DFT results

## Pd3Pt2Ni3 (R3m), at 12 GPa
r2SCAN results
net magnetization: 0.52 μB per atom

## MnRh₂Pt₆ (C2/m)
HISS results
remark: not the ground state
net magnetization: 1.07 μB per atom

## Pd2Pt3Ni2 (I4mm)
r2SCAN results
net magnetization: 0.46 μB per atom

## Co₂Pd₂Mn (I4mm)
r²SCAN+SOC results
net magnetization: 1.59 μB per atom

## SmIr₃B (Pm-3m)
TM results
remark: doubtful: the run may have ended in a false, metastable or unconverged electronic or spin state
net magnetization: 1.04 μB per atom

## KLa₂MnO₅ (Immm), moments aligned in the same direction
PBEsol results
net magnetization: 0.44 μB per atom

## Fe₃Pt (P2/m)
rev-vdW-DF2 results
net magnetization: 2.11 μB per atom
observed: Fe3Pt (Cu3Au (L1_2) type, ordered, Pm-3m): saturation moment per atom 2.2 μB (extrapolated to 0 K, magnetization)

## SnTiMoSe₆ (P3m1), in the SnZrMoSe₆ lattice
HSE06 results
remark: doubtful
net magnetization: 0.02 μB per atom

## Ti₂FeIr (P4/mmm)
WC results
net magnetization: 0.15 μB per atom

## 1T-vanadium(IV) selenide, under 1 GPa
r²SCAN+D3(BJ) results
net magnetization: 0.36 μB per atom

## MnCu₁₄Al (P4/mmm)
mTASK results
net magnetization: 0.28 μB per atom

## Ba₃FeSn₂O₉ (P-3m1), under 2.5 GPa
MS1 results
net magnetization: 0.27 μB per atom

## Co₅Pt₂ (C2/m)
BEEF-vdW results
net magnetization: 1.33 μB per atom

## CrPd5P (P4/mmm)
r2SCAN results
net magnetization: 0.51 μB per atom

## VPd₄Au₃ (Fmmm)
vdW-DF2 results
net magnetization: 0.00 μB per atom

## Fe4CoGa5 (P4/mmm), +2% biaxial strain in the (001) plane, other dimensions held
PBEsol results
net magnetization: 0.26 μB per atom

## TiFeNiAl (F-43m)
PBEsol results
remark: doubtful
net magnetization: 0.03 μB per atom

## FePt2Ni (P4/mmm), +1.5% biaxial strain in the (001) plane
LDA results
net magnetization: 1.16 μB per atom

## Fe3Al (Fm-3m), -3.6% uniaxial strain along [111], other dimensions held
HISS results
remark: doubtful: the cells may be in different spin or electronic states, so their differences needn't come from the stated change
net magnetization: 2.06 μB per atom
observed: unstrained Fe3Al (Fm-3m): saturation moment per atom 1.3 μB

## ZrTiMn2Co2 (C2221)
PBEsol results
net magnetization: 0.51 μB per atom

## ordered VS₀.₅Se₁.₅ (Pmm2)
SOGGA results
net magnetization: 0.29 μB per atom

## VFeIrNi (Pmmm), +0.5% biaxial strain in the (001) plane
HLE17 results
remark: doubtful
net magnetization: 0.32 μB per atom

## Ni₅Co₂Sn (I4/mmm), under 10 GPa
PBEsol results
net magnetization: 0.60 μB per atom

## Ba₂RuPbS₆ (P4/mmm), under 4 GPa
PBEsol results
net magnetization: 0.30 μB per atom

## CmSi2 (I41/amd)
PBEsol+SOC results
net magnetization: 1.98 μB per atom

## CdCo₃O₄ (R-3m)
PBEsol+SOC results
net magnetization: 0.00 μB per atom

## IrPdNi5 (Imm2)
PBEsol results
net magnetization: 0.48 μB per atom

## TaRuNi₄ (F-43m)
PBEsol results
net magnetization: 0.18 μB per atom

## Ta₃Nb₂CrC₆ (P3m1)
MS-PBEl results
net magnetization: 0.17 μB per atom

## MnCo₂Ni₅ (Cmmm)
r2SCAN results
net magnetization: 1.30 μB per atom

## TiHg (P4/nmm)
MS2 results
net magnetization: 0.24 μB per atom

## LiFe₂B₂ (I4/mmm), in the MgFe₂B₂ lattice
HSE06 results
net magnetization: 0.00 μB per atom